Computed values

crystal & system & method & average nearest-neighbor distance [Å] & thickness excluding van der Waals radii [Å] & distance from a substituted site to the nearest host atom in the film [Å] \\
\hline
TiTaMn & (110) film, about 11 Å thick, with V for the outermost Mn & DFT (PBEsol) & 2.563 & 8.572 & 2.568 \\